First-principles data

DFT-HSE06 predicts that Sr2MgH6 in P-3m1, no. 164 has a theoretical Eg of 3.72 eV.
r2SCAN+U gives Sr2FeZrO6 in Fm-3m, no. 225 a real part ε1 of the complex permittivity for 633 nm light of 2.3 and an imaginary part of the dielectric function at 633 nm of 1.3.
DFT-r2SCAN predicts that BaSrAu2In2 in P-3m1, no. 164 has a Ba 5p orbital occupancy per atom of 6.0, a mean energy of the filled barium 5p states measured from the Fermi level of -13.97 eV, an Au 5d orbital occupancy per atom of 9.7, a mean energy of the filled gold 5d states measured from the Fermi level of -4.50 eV, an In 5s orbital occupancy per atom of 1.6 and a mean energy of the filled indium 5s states measured from the Fermi level of -5.43 eV.
r2SCAN+rVV10 predicts that C16H22ORu in P-1 has an O 2p orbital occupancy per atom of 4.4 and an oxygen 2p band centre (filled states only, valence band top at zero) of -6.42 eV.